Computed values

hybrid DFT (HSE06) predicts that K14In4O13 (P21/c) has a calculated bandgap of 3.3 eV. DFT (r2SCAN) predicts that LaPd2Zn3 (P6/mmm) has a calculated bandgap of 0.0 eV. hybrid DFT (HSE06) predicts that NaH3Se2O6 (P21/c) has a calculated bandgap of 5.8 eV. In the lab, it shows an optical gap of 4.9 eV (single crystal, 298 K, approximate value, optical absorption edge). hybrid DFT (HSE06) gives Y5BiP4 (R-3m) a calculated bandgap of 0.0 eV. hybrid DFT (HSE06) gives PbMn2SnO8 (Cmmm) a calculated bandgap of 1.8 eV. hybrid DFT (HSE06) predicts that Pb2PtBr8 (C2/m) has a calculated bandgap of 2.0 eV. DFT (r2SCAN) predicts that K2Cr2US6 (C2/m) has a calculated bandgap of 0.3 eV. hybrid DFT (HSE06) gives RbPu(SO4)2 (P2/c) a calculated bandgap of 3.7 eV. hybrid DFT (HSE06) predicts that Rb2CuAuBr2Cl4 (I4/mmm) has a calculated bandgap of 0.6 eV. hybrid DFT (HSE06) predicts that La3Cu3As4 (I-43d) has a calculated bandgap of 0.9 eV. hybrid DFT (HSE06) gives CoRhAs6 (C2/m) a calculated bandgap of 0.2 eV. hybrid DFT (HSE06) predicts that Au8Ga2Si (C2/m) has a calculated bandgap of 0.0 eV. hybrid DFT (HSE06) gives LiNiCoF6 (P42nm) a calculated bandgap of 3.0 eV. hybrid DFT (HSE06) predicts that Pr4NS3Cl3 (P63mc) (remark: 4f levels left out) has a calculated bandgap of 4.0 eV. hybrid DFT (HSE06) gives Rb2CaSn2Se4 (C2/m) a calculated bandgap of 1.2 eV. hybrid DFT (HSE06) predicts that Ag3NbSe2S2 (Cmm2) has a calculated bandgap of 2.3 eV. hybrid DFT (HSE06) gives Pr3Mn2Sb3O14 (R-3m) (remark: 4f levels left out) a calculated bandgap of 2.4 eV. hybrid DFT (HSE06) predicts that KIn2WF8 (C2/m) has a calculated bandgap of 1.0 eV. hybrid DFT (HSE06) predicts that C34H30N2NiO12 (P-1) has a calculated bandgap of 3.3 eV. hybrid DFT (HSE06) predicts that ScGaS2 (P63/mmc) has a calculated bandgap of 1.0 eV. DFT (r2SCAN) gives Y2Ni3Ga5 (Ibam) a calculated bandgap of 0.0 eV. hybrid DFT (HSE06) predicts that CsIBr4 (C2/c) has a calculated bandgap of 2.9 eV. hybrid DFT (HSE06) predicts that BiFePtO6 (P-31c) has a calculated bandgap of 0.4 eV. hybrid DFT (HSE06) predicts that Cu4Mg2V6O21 (P1) has a calculated bandgap of 3.4 eV.